DFT-PBEsol gives a (11-20)-oriented surface of IrPtTe6 in R-3, #148 (13.1 Å thin film) an average DOS within approximately ±0.2 eV of the Fermi level of 0.498 states/eV per atom.
DFT-PBEsol predicts that VS in P-6m2, #187 has an average DOS within approximately ±0.2 eV of the Fermi level of 0.717 states/eV per atom and a ⟨v_F⟩ of 3.632 10⁵ m/s.
DFT-PBEsol gives Li2CdTl in F-43m an average DOS within approximately ±0.2 eV of the Fermi level of 0.253 states/eV per atom and a ⟨v_F⟩ of 11.00 10⁵ m/s.
DFT-PBEsol gives the (11-20) surface of Nb2CSi in P63/mmc (6.4 Å film) an average DOS within approximately ±0.2 eV of the Fermi level of 0.522 states/eV per atom.